Crystal, Space group, Case, Functional, Remark, Result
NbZrSe4, I-4m2, -0.5% axial strain in the [001] direction, PBEsol, doubtful, free-carrier plasma energy in the c direction 2.413 eV
vanadium aluminum carbide (V2AlC), R-3m, at the lattice parameters of Ti2AlC, r2SCAN, doubtful, free-carrier plasma energy in the c direction 3.905 eV
α-ThSi2-type strontium disilicide, -, -, r2SCAN, doubtful, free-carrier plasma energy in the c direction 2.801 eV
Hf2CTe, R-3m, -, r2SCAN, doubtful, free-carrier plasma energy in the c direction 1.718 eV; mean ρ0 × λ over crystal directions 27.69 10⁻¹⁶ Ω m²; product of resistivity and electron mean free path along the c direction 63.04 10⁻¹⁶ Ω m²